Simulation summary

When Sn2PtS4Se2 (space group Cm) is calculated with HSE06+D3, the mean distance from Sn to its 6 nearest neighbours is 2.603 Å.